Computed values

At the DFT (PBEsol) level, rhombohedral MgY₂SiSe₆ (space group R3̄) shows an average electron effective mass of 0.25 mₑ. At the DFT (PBEsol) level, tetragonal Co₂AuSn (space group P4/mmm) (ε_biax = +2% in the (100) plane) shows a volume per atom of 14 Å³/atom. At the r2SCAN-L level, monoclinic Rb₂InGaAs₂O (space group Cm) (1 GPa) (remark: doubtful) shows an average electron effective mass of 0.18 mₑ. At the PET-OMat-S (machine-learned potential) level, Y2CoNi3Si4 (space group P-4m2) shows a volume per atom of 15 Å³/atom. According to DFT (r2SCAN), tetragonal PtRu₈ (space group I4/mmm) has a density of states within about 0.2 eV of the Fermi energy of 1.024 states/eV per atom, an arithmetic mean of the Voigt and Reuss shear moduli of 202.2 GPa, a Hill Young's modulus EH of 502.6 GPa, an elastic stiffness coefficient c11 of 617.1 GPa, an elastic stiffness coefficient c12 of 129.9 GPa and an elastic stiffness coefficient c13 of 227.8 GPa. At the r2SCAN+D3(BJ) level, rhombohedral C₄F₆ (space group R3̄m) (6 GPa) shows a calculated band gap of 6.1 eV. According to DFT (r2SCAN), tetragonal Cs₃O₄F (space group I4/mmm) has a volume per atom of 24 Å³/atom. According to WC, orthorhombic ScPtPdCu (space group Pmmm) has a density of states within about 0.2 eV of the Fermi energy of 0.193 states/eV per atom and a mean magnitude of the group velocity on the Fermi surface of 4.262 10⁵ m/s. At the DFT-LDA level, Ta3Si5Ge (space group C2) shows a volume per atom of 14 Å³/atom. At the DFT (r2SCAN) level, tetragonal PrAgAl₃ (space group I4mm) (ε_biax = +1.5% in the (100) plane) shows a calculated band gap of 0.0 eV. At the SevenNet-0 (machine-learned potential) level, Cs2SeS2 (space group Cmc21) (-2% uniaxial strain along [001]) shows a volume per atom of 38 Å³/atom. According to DFT (PBEsol), orthorhombic InAgO (space group Cmme) (2.5 GPa) has a density of states within about 0.4 eV of the Fermi energy of 0.130 states/eV per atom.